{"formula": "MgScSi2", "sg": "P4/mmm", "xc": "r2SCAN meta-GGA", "enthalpy of formation [eV atom⁻¹]": -0.30}
{"formula": "Sc2Se3", "sg": "C2/m", "xc": "MACE-MPA-0+D3(BJ) (machine-learned potential)", "enthalpy of formation [eV atom⁻¹]": -1.71}